Calculated properties

[SCAN] PbSnSe2 in P4/nmm, (100) surface, 4.3 Å film (remark: doubtful: it includes the strain energy of another functional's geometry): surface energy = 0.20 J m⁻²
[GGA-PBEsol] cobalt in Fm-3m, cubic, (110) surface, 6.1 Å film: surface energy = 2.88 J m⁻² [lab value: Co (Fm-3m): mean surface energy = 2.282 J/m² (high temperature, near melting point)]
[r²SCAN] TiAl2 in Cmmm, orthorhombic, (010) surface, 18.2 Å film: surface energy = 1.70 J m⁻²
[rev-vdW-DF2] Sr3As4 in Fdd2, orthorhombic, (010) surface, 13.3 Å film (remark: doubtful: it includes the strain energy of another functional's geometry): surface energy = 0.65 J m⁻²
[GGA-PBEsol] PtBi2 in I4/mmm, (100) surface, 5.1 Å film: surface energy = 0.79 J m⁻²
[revPBE] ordered GeS0.5Te0.5 in Cm, monoclinic, (010) surface, 12.1 Å film (remark: doubtful: it includes the strain energy of another functional's geometry): surface energy = 0.21 J m⁻²
[GGA-PBE] HfZrO4 in Pc, (010) surface, 15.1 Å film (remark: doubtful: it includes the strain energy of another functional's geometry): surface energy = 1.73 J m⁻²
[GGA-PBEsol] LiAg2 in P-3m1, trigonal, (0001) surface, 20.5 Å film (remark: doubtful: it includes the strain energy of another functional's geometry): surface energy = 0.80 J m⁻²
[GGA-PBE] rock-salt NbC in Fm-3m, (001) surface, 11.2 Å film: surface energy = 1.42 J m⁻² [lab value: NbC (Fm-3m): mean surface energy = 2.35 J/m²]
[GGA-PBEsol] wurtzite InSb in P63mc, (11-20) surface, 9.2 Å film: surface energy = 0.38 J m⁻²
[r²SCAN] half-Heusler ZrCoSb, (110) surface, 4.3 Å film: surface energy = 1.75 J m⁻²
[GGA-PBEsol] CoAuSi2 in Pmn21, orthorhombic, (100) surface, 5.2 Å film: surface energy = 1.58 J m⁻²
[r²SCAN] NiCu3 in R-3m, rhombohedral, (11-20) surface, 7.5 Å film (remark: doubtful: it includes the strain energy of another functional's geometry): surface energy = 2.00 J m⁻²
[GGA-PBEsol] delta′-Ti2N in I41/amd, (001) surface, 11.0 Å film: surface energy = 2.15 J m⁻²
[PET-MAD-S 1.6 (machine-learned potential)] Ca2PI in R-3m, rhombohedral, (11-20) surface, 8.6 Å film: surface energy = 0.77 J m⁻²
[MEAM (force field)] Fe2CoNi in Imm2, orthorhombic, (100) surface, 4.9 Å film: surface energy = 2.20 J m⁻²